Calculated properties

| Compound | Symmetry | Method | Result |
|---|---|---|---|
| LiBiSeBr2 | #63 | r²SCAN+D4 | lowest optical vibration -27 cm⁻¹; highest vibration at Γ, with the longitudinal shift 434 cm⁻¹ |
| PbC4O4 (lead squarate) | #12 | r²SCAN+rVV10 | lowest optical vibration 63 cm⁻¹; highest vibration at Γ, with the longitudinal shift 1811 cm⁻¹; total width of the hyperbolic ranges 365 cm⁻¹; lowest polar vibration 63 cm⁻¹ |
| SiIBr | #62 | r²SCAN+D4 | lowest optical vibration 12 cm⁻¹; highest vibration at Γ, with the longitudinal shift 520 cm⁻¹; total width of the hyperbolic ranges 46 cm⁻¹; lowest polar vibration 70 cm⁻¹ |
| rock-salt lead telluride | - | r²SCAN+rVV10 | lowest optical vibration 35 cm⁻¹; highest vibration at Γ, with the longitudinal shift 119 cm⁻¹ |
| ZnC4O4 (zinc squarate) | #82 | r²SCAN+rVV10 | lowest optical vibration 119 cm⁻¹; highest vibration at Γ, with the longitudinal shift 1840 cm⁻¹; total width of the hyperbolic ranges 272 cm⁻¹; lowest polar vibration 119 cm⁻¹ |
| Na2PdCl4 (sodium tetrachloropalladate) | #123 | r²SCAN+rVV10 | lowest optical vibration -14 cm⁻¹; highest vibration at Γ, with the longitudinal shift 355 cm⁻¹ |
| LiHg2InTe4 | #121 | r²SCAN+rVV10 | lowest optical vibration 23 cm⁻¹; highest vibration at Γ, with the longitudinal shift 329 cm⁻¹ |
| KCuZnS2 | I-4m2 | r²SCAN+rVV10 | lowest optical vibration 74 cm⁻¹; highest vibration at Γ, with the longitudinal shift 300 cm⁻¹; frequency of Cu in step with its own copies 103 cm⁻¹ |
| LiBiSe2 | #43 | r²SCAN+rVV10 | lowest optical vibration 35 cm⁻¹; highest vibration at Γ, with the longitudinal shift 256 cm⁻¹ |
| TiGe2O6 | #162 | r²SCAN+rVV10 | lowest optical vibration 165 cm⁻¹; lowest polar vibration 247 cm⁻¹; width of negative permittivity between 30 and 330 cm⁻¹ 45 cm⁻¹ |
| Li2HgO2 | #139 | r²SCAN+D4 | lowest optical vibration 112 cm⁻¹; highest vibration at Γ, with the longitudinal shift 792 cm⁻¹; total width of the hyperbolic ranges 394 cm⁻¹; lowest polar vibration 139 cm⁻¹ |
| TlNdS2 | R-3m | r²SCAN+rVV10 | lowest optical vibration 46 cm⁻¹; lowest polar vibration 46 cm⁻¹; width of negative permittivity between 30 and 330 cm⁻¹ 76 cm⁻¹ |